[r²SCAN] cadmium tin selenide CdSnSe2 in P4/mmm, #123: lowest optical phonon frequency at Γ (imaginary shown as negative) = 37.20 cm-1
[HSE] PtPdNi4 intermetallic in F-43m, #216, at the lattice parameters of MnPdNi4 (remark: doubtful: the run may have ended in a false, metastable or unconverged electronic or spin state): lowest optical phonon frequency at Γ (imaginary shown as negative) = 74.40 cm-1
[PBEsol+DMFT] YScRuAg intermetallic in P4mm, #99: long-time d-shell moment in the paramagnet (maximum over sites) = 0.037 μ_B, largest instantaneous d-shell magnetic moment = 1.450 μ_B, quasi-particle mass in units of the bare band mass = 1.030
[GGA-PBEsol] NbO2 (niobium(IV) oxide) in P4_2/mnm, #136, at the lattice parameters of TiO2: D(E) averaged from about 0.2 eV below to about 0.2 eV above EF = 0.576 states/eV per atom
[MACE-MPA-0 (machine-learned potential)] SrMg4S2O3 in Cm: Debye temperature ΘD from the average sound velocity = 336.0 K
[r²SCAN] K2CdZrO4 in I-4: cell volume per atom = 18.6 Å3/atom
[r²SCAN] Hf4SiGe3 in Pm: cell volume per atom = 17.8 Å3/atom
[r²SCAN] magnesium cadmium beryllium telluride MgCd2Be2Te5 in I-4m2, #119: calculated electronic band gap = 2.11 eV